First-principles data

HSE06-D3(BJ)//r2SCAN+rVV10 gives the etch step Br2(g) → Br (near the surface, with no covalent bond to it) + Br (on its neighbour Si), with none of the surface's bonds parted, where Br isn't free, but shares its unpaired electron with Br, 2.9 Å away (the first reaction of Br2 near the Si-Si back bond of (*Si)2(*SiBr)SiBr) on silicon (100)-(2×1) with a single bromine on each dimer atom (A = 1.18 nm² per surface cell) (remark: r2SCAN+rVV10 missed its lab check on barriers; a higher saddle may lie on the way; a lower path may exist; a spin crossing wasn't calculated; a structure isn't fully relaxed; another bond may react more easily; the saddle may be that of another motion) a forward activation barrier starting from the adsorbed reactant of 1.71 eV, an apparent activation barrier relative to the separated reactants of 1.43 eV, an Eb,rev of 0.07 eV and an Ea,overall (largest rise from any state to a later one) of 1.71 eV.
rev-vdW-DF2//r2SCAN+rVV10 gives the reaction O-H* + Hf(MeCp)2Me(OMe) → O-Hf(MeCp)2Me* + MeOH (Hf(MeCp)2Me(OMe) = methoxo(methyl)bis(methylcyclopentadienyl)hafnium) on non-crystalline SiO2 with 4.1 surface OH groups per square nanometer (slab cell with a surface area of 1.45 nm²) (remark: r2SCAN+rVV10 missed its lab check on barriers; one patch of a glass that a learned potential made; the reference surface relaxed to a lower form; the slab has a lower form) an ETS − EIS, with the adsorbed state as initial state (IS) of 0.72 eV and a ΔETS (vs. separated reactants) of -0.73 eV.
RPBE//r2SCAN+rVV10 predicts that the etch step (*Ge)SiHF2 + HCl(g) → *GeH + SiHClF2(g) (HCl breaking the last Si-Ge back bond) on Ge(111) with a monolayer of H (one on each outermost Ge atom) (1.25 nm² slab model) (remark: r2SCAN+rVV10 missed its lab check on barriers) has an E(TS) − E(adsorbed reactants) of 1.51 eV, a transition state energy ETS referenced to the free reactants of 1.53 eV and an Ea,rev (from adsorbed products) of 2.28 eV.
optB88-vdW//r2SCAN+rVV10 gives the reaction NH2* + HexSH → C6H13S* + NH3 (HexSH = hexanethiol) on amorphous Si3N4 surface with 4.3 NH2 nm⁻² and 4.3 NH nm⁻² (slab cell with a surface area of 1.16 nm²) (remark: r2SCAN+rVV10 missed its lab check on barriers; a higher saddle may lie on the way; its edge-sharing tetrahedra may be unusually reactive; one patch of a glass that a learned potential made; the slab has a lower form) an ETS − EIS, with the adsorbed state as initial state (IS) of 0.98 eV and a ΔETS (vs. separated reactants) of -0.05 eV.
HSE06-D3(BJ)//r2SCAN+rVV10 gives the etch step *La + *OH + HBr(g) → *La-Br + H2O(g) (HBr turning OH into H2O) on hydroxylated hexagonal La2O3(0001), with 10.0 OH per nm² (1.20 nm² cell) (remark: not checked against measurements; a higher saddle may lie on the way; a lower path may exist; the saddle covers only a later part of the step; the saddle may be that of another motion; the surface has many forms, and lower ones may exist; the surface is metastable, as it has a lower form) a reaction barrier with respect to the path's starting point of 0.69 eV and an apparent activation barrier relative to the separated reactants of -1.75 eV.
HSE06-D3(BJ)//r2SCAN+rVV10 predicts that the reaction H* + H* → H2(g) (recombinative desorption) at the two atoms of one dimer (Si-H and Si-H) on otherwise uncovered Si(001)-2×1 surface, one Sb atom buried just below the reacting site (lateral cell area of 2.36 nm²) (remark: r2SCAN+rVV10 missed its lab check on barriers; a lower path may exist) has an activation energy barrier (Ea) of 2.57 eV and an Ea,rev (from adsorbed products) of 0.54 eV.
rev-vdW-DF2//r2SCAN+rVV10 gives the reaction Cl* + H* → HCl(g) (recombinative desorption) at two bonded surface atoms (Ge-Cl and Ge-H) on Si(110) surface with its remaining dangling bonds terminated by H (lateral cell area of 1.25 nm²) (remark: r2SCAN+rVV10 missed its lab check on barriers) an activation energy barrier (Ea) of 1.79 eV, an Ea,rev (from adsorbed products) of 0.17 eV and an Ea,overall incl. desorption (largest energy increase from any state to a later one) of 1.87 eV.
rev-vdW-DF2 on r2SCAN+rVV10 geometries predicts that the reaction Si-O + H2O → Si-OH + H-O of one molecule with one Si-O bond in a-HfSiO4 (at one 1.65 Å bond between the attacked Si (bonded to 4 O) and the leaving O (bonded to 1 Si and 2 Hf, at 102° and 127° to the bond), selected for its low transition state) (remark: barely checked against measurements; a learned potential made the glass; other bonds change too; probably about 0.2 eV too low, to judge by coupled cluster on molecules; the search is unsure in glasses with a metal; the highest of 2 saddles; includes the molecule's move from another atom, where it may react more easily; the attacked bond doesn't fully break; a higher saddle may lie on the way) has an activation energy relative to the molecule's lowest-energy state next to the bond of 0.38 eV.
r2SCAN+rVV10 predicts that the reaction H2(g) + Cl* → H* + HCl(g) (exchange with a surface group; the two bonds swap partners) at a surface Si atom on Cl-covered Si(001)-2×1, with one C atom just under the site (2.36 nm² cell) (remark: not checked against measurements) has a surface reaction barrier from the adsorbed reactant, E_act of 1.92 eV, a relative energy of the transition state (zero = separated reactants) of 1.89 eV and an Ea,rev (from adsorbed products) of 1.30 eV.
rev-vdW-DF2//r2SCAN+rVV10 gives the reaction O-H* + Ru(C6H6)(chd) → O-Ru(C6H6)(chd·H)* (Ru(C6H6)(chd) = (benzene)(1,3-cyclohexadiene)ruthenium) on model native oxide of Mo: a-MoO3, 4.1 OH nm⁻² (slab cell with a surface area of 1.46 nm²) (remark: r2SCAN+rVV10 missed its lab check on barriers; a lower path may exist; from a constrained structure, not a true saddle; its electronic state is in doubt; one patch of a glass that a learned potential made) an ETS − EIS, with the adsorbed state as initial state (IS) of 1.58 eV and a ΔETS (vs. separated reactants) of 0.12 eV.
HSE06-D3(BJ)//r2SCAN+rVV10 gives the reaction SiH2Cl2(g) → SiH2Cl* + Cl* (dissociative adsorption; SiH2Cl goes to the Ge atom and Cl to the Si atom) at the two atoms of one dimer (bare Si and bare Ge) on pseudomorphic Si0.75Ge0.25(001)-2×1 on the Si lattice (−1.0% strain), with co-adsorbed H on sites surrounding the reaction site (lateral cell area of 2.36 nm²) (remark: r2SCAN+rVV10 missed its lab check on barriers; a barrierless path may exist; one random arrangement of the alloy) a surface reaction barrier from the adsorbed reactant, E_act of 0.14 eV, a relative energy of the transition state (zero = separated reactants) of -0.40 eV, an energy barrier of the reverse step of 1.90 eV and an Ea,overall (largest energy increase from any state to a later one) of 0.14 eV.
rev-vdW-DF2//r2SCAN+rVV10 gives the etch step *AlF2 + HCl(g) → *AlF2-Cl + H (on 1 N) (HCl splitting its H-Cl bond) on AlN(0001), with three F for every four top Al atoms (1.00 nm² cell) (remark: not checked against measurements; a higher saddle may lie on the way; a lower path may exist; the polar slab has an unscreened field; the saddle covers only a later part of the step) a forward activation barrier starting from the adsorbed reactant of 1.35 eV and an apparent activation barrier relative to the separated reactants of 0.27 eV.
RPBE//r2SCAN+rVV10 predicts that the reaction Hf(NEtMe)4 → Hf(NEtMe)3* + NEtMe* (Hf(NEtMe)4 = tetrakis(ethylmethylamido)hafnium) on bare Cu(111) surface (slab cell with a surface area of 1.48 nm²) (remark: r2SCAN+rVV10 missed its lab check on barriers) has an ETS − EIS, with the adsorbed state as initial state (IS) of 0.73 eV and a ΔETS (vs. separated reactants) of 2.34 eV.
HSE06-D3(BJ)//r2SCAN+rVV10 gives the reaction O-MoF5* + H2O → O-MoF4(OH)* + HF (co-reactant's ligand exchange; following O-H* + MoF6 → O-MoF5* + HF; the grafted Mo is bonded to two O of the surface) on hydroxylated HfO2 (monoclinic) (-111), 2.3 terminal + 2.3 bridging OH/nm^2 (lateral cell area of 1.31 nm²) (remark: r2SCAN+rVV10 missed its lab check on barriers; a higher saddle may lie on the way; the barrier may be largely the molecule's release from another site; the reference surface relaxed to a lower form) a surface reaction barrier from the adsorbed reactant, E_act of 2.00 eV, a relative energy of the transition state (zero = separated reactants) of 0.60 eV and an Ea,rev (from adsorbed products) of 1.03 eV.
optB88-vdW//r2SCAN+rVV10 gives the reaction O-H* + Si(nPr)(OMe)3 → O-Si(nPr)(OMe)2* + MeOH (Si(nPr)(OMe)3 = trimethoxy(propyl)silane) on non-crystalline Ta2O5 with 4.7 surface OH groups per square nanometer (slab cell with a surface area of 1.27 nm²) (remark: r2SCAN+rVV10 missed its lab check on barriers; one patch of a glass that a learned potential made; the saddle may be that of another motion; the slab has a lower form) an ETS − EIS, with the adsorbed state as initial state (IS) of 1.14 eV and a ΔETS (vs. separated reactants) of -0.57 eV.
r2SCAN+rVV10 predicts that the reaction O-H* + HfCp(OMe)3 → O-Hf(C5H5)(OMe)2* + MeOH (HfCp(OMe)3 = (cyclopentadienyl)trimethoxohafnium) on Cu2O(100) with 5.6 bridging OH per nm² (a model of copper's native oxide) (1.43 nm² cell) (remark: this method missed its lab check on barriers) has an ETS − EIS, with the adsorbed state as initial state (IS) of 0.25 eV and a ΔETS (vs. separated reactants) of -1.13 eV.
rev-vdW-DF2//r2SCAN+rVV10 predicts that the reaction OH* + EtOH → OEt* + H2O (EtOH = ethanol) on TiN(111), with a full layer of O in the places of the next N, and H on one O in three (0.93 nm² cell) (remark: r2SCAN+rVV10 missed its lab check on barriers) has an ETS − EIS, with the adsorbed state as initial state (IS) of 2.35 eV and a ΔETS (vs. separated reactants) of 1.61 eV.
ωB97M-V//r2SCAN+rVV10 gives the reaction Ta(NMe2)5 → Ta(NMe2)4* + NMe2* (Ta(NMe2)5 = pentakis(dimethylamido)tantalum) on amorphous Al2O3 with 7.2 OH per nm² (1.11 nm² cell) (remark: r2SCAN+rVV10 missed its lab check on barriers; a higher saddle may lie on the way; a lower path may exist; crowded by its periodic images; includes a rearrangement of the surface; one patch of a glass that a learned potential made; other bonds change too; the slab has a lower form) an ETS − EIS, with the adsorbed state as initial state (IS) of 3.01 eV.
r2SCAN on r2SCAN+rVV10 geometries gives the reaction Ge-S + HF → Ge-F + H-S of one molecule with one Ge-S bond in a-GeS2 (for the bond that gave the lowest TS in the search) (remark: barely checked against measurements; a learned potential made the glass; probably about 0.2 eV too low, to judge by coupled cluster on molecules; the molecule may have easier ways to react; a higher saddle may lie on the way) an activation energy relative to the molecule's lowest-energy state next to the bond of 0.18 eV.
r2SCAN on r2SCAN+rVV10 geometries gives the reaction Si-O + H2O → Si-OH + H-O of one molecule with one Si-O bond in amorphous Na2Si2O5 (mean over 3 typical bonds) (remark: barely checked against measurements; a learned potential made the glass; probably about 0.2 eV too low, to judge by coupled cluster on molecules; the search is unsure in glasses with a metal; at some sites the attacked bond doesn't fully break; includes the molecule's move from another atom, where it may react more easily; at some sites a higher saddle may lie on the way) an activation energy relative to the molecule's lowest-energy state next to the bond of 1.52 eV.
HSE06-D3(BJ)//r2SCAN+rVV10 predicts that the ligand transfer F* + SiCl4 → Cl* + SiFCl3, which hands Cl to a top In atom (originally bonded to 3 O and 3 F) on fluorinated In2O3(111) surface of the bixbyite phase at a F coverage of 3.4 nm⁻² (A = 1.78 nm² per surface cell) (remark: r2SCAN+rVV10 missed its lab check on barriers) has a forward activation barrier starting from the adsorbed reactant of 0.72 eV, an apparent activation barrier relative to the separated reactants of 0.13 eV, a reverse activation barrier relative to the adsorbed products of 1.74 eV and an Ea,overall (largest rise from any state to a later one, incl. desorption) of 0.72 eV.